| Crystal | Space group | Case | Method | Remark | Result |
|---|---|---|---|---|---|
| trigonal ZrMo$_{3}$S$_{5}$Te$_{3}$ | P3m1, trigonal | selenium atom occupying a sulfur lattice site (Se$_{S}$) (site 4 of 5), site fraction 1/20 | r²SCAN-L | - | D(E) averaged from about 0.4 eV below to about 0.4 eV above E$_{F}$ 0.227 states/eV per atom; near-E$_{F}$ spin polarization 23.80 %; total spin moment per cell 3.189 Bohr magnetons; maximum local spin moment 0.397 Bohr magnetons |
| rutile VO$_{2}$ | P4$_{2}$/mnm, tetragonal | selenium atom occupying an oxygen lattice site (Se$_{O}$), site fraction 1/16 | r²SCAN | - | D(E) averaged from about 0.4 eV below to about 0.4 eV above E$_{F}$ 0.199 states/eV per atom; total spin moment per cell 8 Bohr magnetons; maximum local spin moment 1.138 Bohr magnetons |
| monoclinic Cu$_{2}$Bi$_{5}$O$_{12}$ | C2/m, monoclinic | neutral bismuth vacancy (V$_{Bi}$) (site 2 of 3), 38-atom supercell | r²SCAN | doubtful | D(E) averaged from about 0.4 eV below to about 0.4 eV above E$_{F}$ 0.221 states/eV per atom; total spin moment per cell 6.993 Bohr magnetons; maximum local spin moment 0.966 Bohr magnetons |
| cubic MgLaCuZn | F$\bar{4}$3m, cubic | gold atom occupying a magnesium lattice site (Au$_{Mg}$), site fraction 1/8 | r²SCAN+SOC | - | D(E) averaged from about 0.4 eV below to about 0.4 eV above E$_{F}$ 0.530 states/eV per atom |
| monoclinic Y$_{5}$ScSb$_{6}$ | C2/m, monoclinic | germanium atom occupying an antimony lattice site (Ge$_{Sb}$) (site 2 of 2), site fraction 1/18 | BLYP | - | D(E) averaged from about 0.4 eV below to about 0.4 eV above E$_{F}$ 0.198 states/eV per atom |
| hexagonal MoAl$_{5}$ | P6$_{3}$22, hexagonal | manganese atom occupying a molybdenum lattice site (Mn$_{Mo}$), x_Mn = 12.5% | vdW-DF3-opt2 | - | D(E) averaged from about 0.4 eV below to about 0.4 eV above E$_{F}$ 0.225 states/eV per atom |
| HfTi$_{2}$VSe$_{8}$ | - | phosphorus atom occupying a selenium lattice site (P$_{Se}$) (next to 1 Hf and 2 Ti) in a sheet, site fraction 1/16 | PBEsol | - | D(E) averaged from about 0.4 eV below to about 0.4 eV above E$_{F}$ 0.413 states/eV per atom; near-E$_{F}$ spin polarization 35.55 %; total spin moment per cell 1.698 Bohr magnetons; maximum local spin moment 0.817 Bohr magnetons |
| trigonal Zr$_{6}$RuTe$_{2}$ | P31m, trigonal | - | HSE06 | - | D(E) averaged from about 0.4 eV below to about 0.4 eV above E$_{F}$ 0.557 states/eV per atom |
| TaNbAgS$_{4}$ | - | neutral silver-on-niobium antisite defect (Ag$_{Nb}$) in a sheet, 28-atom supercell | r²SCAN | - | D(E) averaged from about 0.4 eV below to about 0.4 eV above E$_{F}$ 0.405 states/eV per atom |
| tetragonal NiCu$_{6}$Zn | P4/mmm, tetragonal | platinum atom occupying a copper lattice site (Pt$_{Cu}$) (site 1 of 2), site fraction 1/24 | BLYP | - | D(E) averaged from about 0.4 eV below to about 0.4 eV above E$_{F}$ 0.371 states/eV per atom |
| tetragonal MnGa$_{4}$Al | I4/mcm, tetragonal | - | PBEsol | - | D(E) averaged from about 0.4 eV below to about 0.4 eV above E$_{F}$ 0.634 states/eV per atom; near-E$_{F}$ spin polarization -8.09 %; maximum local spin moment 1.205 Bohr magnetons |
| orthorhombic Sc$_{3}$InO$_{2}$ | Pmmn, orthorhombic | - | HSE12 | - | D(E) averaged from about 0.4 eV below to about 0.4 eV above E$_{F}$ 0.199 states/eV per atom |
| MgRh2Pt | P4/mmm | neutral Pt vacancy, 32-atom cell | r²SCAN+SOC | - | D(E) averaged from about 0.4 eV below to about 0.4 eV above E$_{F}$ 0.862 states/eV per atom |
| cubic TiNiSb | F$\bar{4}$3m, cubic | tin atom occupying an antimony lattice site (Sn$_{Sb}$), site fraction 1/8 | r²SCAN+SOC | - | D(E) averaged from about 0.4 eV below to about 0.4 eV above E$_{F}$ 1.093 states/eV per atom |
| ZrTaMo2S8 | P-6m2 | Se substituting for S (site 1 of 4), 1 in 32 | rev-vdW-DF2 | - | D(E) averaged from about 0.4 eV below to about 0.4 eV above E$_{F}$ 0.293 states/eV per atom |
| Ca2Rh3NiGa4 | P-4m2 | - | HSE06 | - | D(E) averaged from about 0.4 eV below to about 0.4 eV above E$_{F}$ 0.293 states/eV per atom |